DFT results

| crystal | symmetry | method | remark | alloy formation enthalpy from the Cm parent compounds HfTaPtS6 and TiTaPtS6 [meV/atom] |
|---|---|---|---|---|
| HfTiTa2Pt2S12 | P1 | PET-OMat-S (machine-learned potential) | doubtful: it includes the strain energy of another functional's geometry | -3.787 |